First-principles data

We ran HISS on O vacancy with added F near the amorphous SiO2/amorphous InGaZnO4 interface (model 2) (z = 5.7 Å into amorphous SiO2, with z = 0 at interface 1) (remark: one site in one model; one charge is only metastable; the same calculation in HSE06 missed its lab check) and found that its +1/0 CTL referenced to the VBM of amorphous InGaZnO4 is 4.29 eV.